Calculated properties

According to r²SCAN, interstitial Mo in HfO2 (P42/nmc) (remark: the spin is unsure; a lower state may be missing; this charge state isn't settled) has a local moment on the Mo atom (charge +5, in its PAW sphere) of 0.70 μB, a local moment on the Mo atom (charge +3, in its PAW sphere) of 0.68 μB and a local moment on the Mo atom (charge +1, in its PAW sphere) of 0.76 μB.